At the rev-vdW-DF2 level, a Ga(Ge) center in GeSb2S4 in R3m (on 1 of 4 sublattice sites) shows a unit-cell parameter a of 3.880 angstrom, a lattice parameter c of 37.91 angstrom, a mean dopant–neighbour distance over the 3 closest atoms of 2.262 angstrom and a relative change in mean atomic volume of 1.530 %.
According to DFT-PBE, a B(Si) center in Si (on 1 of 54 sublattice sites) has a unit-cell parameter a of 5.439 angstrom, a mean dopant–neighbour distance over the 4 closest atoms of 2.097 angstrom and a relative change in mean atomic volume of -1.669 %.